Computed values

When the etch step (*Ge)(*GeH)2GeH + HCl(g) → (*Ge)(*GeH)GeHCl + *GeH2 (HCl breaking the Ge-Ge chain bond) on slab of Ge(110) whose top-layer atoms are each capped with one H (1.36 nm² surface cell) is calculated with r²SCAN+rVV10, the Ge–Cl distance of the newly created bond at the product geometry is 2.20 Å and the Ge–H distance of the newly created bond at the product geometry is 1.52 Å.
When the etch step (*Ge)(*Si)(*SiCl)GeCl + Cl2(g) → (*Si)(*SiCl)GeCl2 + *GeCl (Cl2 breaking the Ge-Ge back bond) on (2×1)-reconstructed Si0.5Ge0.5(100) surface with each dimer atom terminated by one chlorine atom (at the Ge that starts bonded to Cl at 2.16, Si at 2.40, Si at 2.47 and Ge at 2.44 Å, whose 2.44 Å bond breaks, 1.22 nm² cell) is calculated with r²SCAN+rVV10 (remark: one random arrangement of the alloy), the length of the new Ge-Cl bond in the product (shorter of two) is 2.21 Å and the length of the new Ge-Cl bond in the product (longer of two) is 2.25 Å.